crystal & space group & case & theory & result \\
\hline
BaPt3Ga5 & Cmcm & - & r2SCAN & width of hyperbolic range 0.00 eV; mean interband ε2 from 800 to 2500 nm 38 \\
La3Ir2Ge4 & C2/m & 193Ir Mössbauer parameters & r2SCAN & isomer shift against Ir metal (Ir) 0.69 mm/s \\